Task: estimate the transition-state theory on RPBE//r2SCAN+rVV10 result for the etch step (*NH)(*O)2SiF + HF(g) + H2O(g) → (*NH)(*O)SiF2 + *OH + H2O(g) (HF breaking the Si-O back bond, with H2O as the proton's relay; NH in place of one of the site's O neighbours) on α-cristobalite SiO2(101) with 4.9 single silanols per nm² (1.63 nm² cell) (remark: r2SCAN+rVV10 missed its lab check on barriers; this method's largest rise lies between other states).
Answer: log10 of the rate constant of crossing the barrier in s⁻¹ (from the adsorbed state, 25 °C) -14.6, log10 of the rate constant of crossing the barrier in s⁻¹ (from the adsorbed state, 250 °C) -3.5 and log10 of the rate constant of crossing the barrier in s⁻¹ (from the adsorbed state, 600 °C) 2.5

Task: estimate the transition-state theory on r2SCAN+rVV10 result for the reaction O-H* + SiH2Me2 → O-SiHMe2* + H2 (first ligand exchange) on hydroxylated monoclinic HfO2(-111), with 2.3 terminal OH and 2.3 bridging OH per nm² (1.31 nm² cell) (remark: this method missed its lab check on barriers; a higher saddle may lie on the way; other bonds change too).
Answer: log10 of the rate constant of crossing the barrier in s⁻¹ (from the adsorbed state, 300 °C) 6.7 and log10 of the rate constant of crossing the barrier in s⁻¹ (from the adsorbed state, 400 °C) 7.6

Task: estimate the transition-state theory on HSE06-D3(BJ)//r2SCAN+rVV10 with a ωB97M-V cluster correction result for the etch step (*N)3SiF + HCl(g) → (*N)2SiClF + *NH (HCl breaking the Si-N back bond) on amorphous Si3N4 with NH2 and NH surface densities of 4.3 and 4.3 nm⁻² (cleavage of the 1.74 Å bond of the Si initially coordinated by F at 1.61 Å and N at 1.74, 1.74 and 1.75 Å, cell area 1.16 nm²) (remark: r2SCAN+rVV10 missed its lab check on barriers; a higher saddle may lie on the way; a proton is already shared or passed in the adsorbed state; its edge-sharing tetrahedra may be unusually reactive; one patch of a glass that a learned potential made; one site of one small amorphous model; the saddle covers only a later part of the step; the surface is metastable, as it has a lower form).
Answer: log10 of the rate constant of crossing the barrier in s⁻¹ (from the adsorbed state, 25 °C) -26.3, log10 of the rate constant of crossing the barrier in s⁻¹ (from the adsorbed state, 250 °C) -9.6 and log10 of the rate constant of crossing the barrier in s⁻¹ (from the adsorbed state, 600 °C) -0.7

Task: estimate the transition-state theory on r2SCAN+rVV10 result for the reaction N2H4 → NHNH2* + H* (dissociative adsorption) on clean Cu(111) (0.88 nm² supercell) (remark: this method missed its lab check on barriers).
Answer: log10 of the rate constant of crossing the barrier in s⁻¹ (from the adsorbed state, 400 °C) 5.3

Task: estimate the transition-state theory on r2SCAN+rVV10 result for the reaction BCl2* + H* → BCl* + HCl(g) (elimination from an adsorbed fragment; the group's Cl leaves with the other site's H, and its B atom bonds to that site) at neighbouring atoms of two dimers in one row (Ge-BCl2 and Ge-H) on otherwise H-terminated Ge(001)-(2×1) (2.56 nm² supercell) (remark: not checked against measurements; a higher saddle may lie on the way).
Answer: log10 of the rate constant of crossing the barrier in s⁻¹ (300 °C) -9.1, log10 of the rate constant of crossing the barrier in s⁻¹ (400 °C) -5.7 and log10 of the rate constant of crossing the barrier in s⁻¹ (500 °C) -3.2

Q: What does transition-state theory on ωB97M-V//r2SCAN+rVV10 give for the etch step (*Si)2(*SiH)GeF + HF(g) → (*Si)2GeF2 + *SiH2 (HF breaking the Ge-Si dimer bond) on Si0.5Ge0.5(100)-(2×1), with one H on each dimer atom (initial bond lengths at one Ge site: Ge–F 1.76 Å, Ge–Si 2.40, 2.41, 2.45 Å, cell area 1.22 nm²) (remark: r2SCAN+rVV10 missed its lab check on barriers; one random arrangement of the alloy)?
A: The log10 of the rate constant of crossing the barrier in s⁻¹ (from the adsorbed state, 25 °C) is -16.7, the log10 of the rate constant of crossing the barrier in s⁻¹ (from the adsorbed state, 250 °C) is -4.1 and the log10 of the rate constant of crossing the barrier in s⁻¹ (from the adsorbed state, 600 °C) is 2.7.

Task: estimate the transition-state theory on HSE06-D3(BJ)//r2SCAN+rVV10 result for the reaction O-AlMeCl* + H2O2 → O-AlCl(OMe)* + H2O (oxidant's insertion; following O-H* + AlMe2Cl → O-AlMeCl* + CH4; the grafted Al is bonded to one O and two OH of the surface) on hydroxylated α-Al2O3(0001), with 15.3 bridging OH per nm² (1.37 nm² cell) (remark: not checked against measurements; a structure isn't fully relaxed).
Answer: log10 of the rate constant of crossing the barrier in s⁻¹ (from the adsorbed state, 300 °C) 4.6 and log10 of the rate constant of crossing the barrier in s⁻¹ (from the adsorbed state, 400 °C) 5.9

Q: What does transition-state theory on r2SCAN+rVV10 give for the reaction CH3* → CH2* + H* (decomposition of an adsorbed fragment; the group's H moves to a surface C atom that is bonded to its site) at two bonded surface atoms (C-CH3 and bare C) on otherwise H-covered diamond(110) (1.07 nm² cell) (remark: this method missed its lab check on barriers)?
A: The log10 of the rate constant of crossing the barrier in s⁻¹ (700 °C) is 5.0, the log10 of the rate constant of crossing the barrier in s⁻¹ (900 °C) is 6.4 and the log10 of the rate constant of crossing the barrier in s⁻¹ (1100 °C) is 7.4.

Task: estimate the transition-state theory on HSE06-D3(BJ)//r2SCAN+rVV10 result for the reaction WF6 → WF5* + F* (dissociative adsorption) on bare InAs(110) surface (1.57 nm² supercell) (remark: r2SCAN+rVV10 missed its lab check on barriers).
Answer: log10 of the rate constant of crossing the barrier in s⁻¹ (from the adsorbed state, 300 °C) 5.8 and log10 of the rate constant of crossing the barrier in s⁻¹ (from the adsorbed state, 400 °C) 6.9

Task: estimate the transition-state theory on r2SCAN+rVV10 result for the reaction SiH2Cl* → SiH2* + Cl* (decomposition of an adsorbed fragment; the group's Cl moves to a surface Si atom that is three or more bonds from its site, and its Si atom bonds to a surface Si atom that is two bonds from its site) at the two atoms of one dimer (Si-SiH2Cl and Si-Cl) on otherwise clean Si (001)-2×1 surface with +1.5% in-plane lattice strain (2.44 nm² supercell) (remark: this method missed its lab check on barriers; a state with two lone dangling bonds may have a lower, spin-polarized form; the reference surface relaxed to a lower form).
Answer: log10 of the rate constant of crossing the barrier in s⁻¹ (400 °C) 7.1, log10 of the rate constant of crossing the barrier in s⁻¹ (600 °C) 8.2, log10 of the rate constant of crossing the barrier in s⁻¹ (800 °C) 8.9 and log10 of the rate constant of crossing the barrier in s⁻¹ (1000 °C) 9.4

Q: What does transition-state theory on HSE06-D3(BJ)//r2SCAN+rVV10 with a ωB97M-V cluster correction give for the etch step (*Si)CH3 + *Si-H → *Si-*Si + CH4(g) (CH4 leaving, with a neighbour's H; once the site has reacted with 2 H2) on H-terminated 4H-SiC(000-1) (one H per surface C atom) (cell area 0.98 nm²) (remark: r2SCAN+rVV10 missed its lab check on barriers; on the hexagonally stacked one of this polytype's two terraces)?
A: The log10 of the rate constant of crossing the barrier in s⁻¹ (25 °C) is -13.4, the log10 of the rate constant of crossing the barrier in s⁻¹ (250 °C) is -1.6 and the log10 of the rate constant of crossing the barrier in s⁻¹ (600 °C) is 4.7.